Simulation summary

formula & case & functional & remark & defect level (+2/0) above E$_{V}$ of a-InGaZnO$_{4}$ [eV] \\
\hline
V_O near the a-Al$_{2}$O$_{3}$/a-InGaZnO$_{4}$ interface & 0.7 Å from interface 2 in a-InGaZnO$_{4}$, coordinated by 1 Al, 1 Ga and 1 In & HISS & one site in one model; one charge is only metastable; the glass itself may hold the carrier; not converged with the cell's size; a lower structure may be missing; the same calculation in HSE06 missed its lab check & 3.62 \\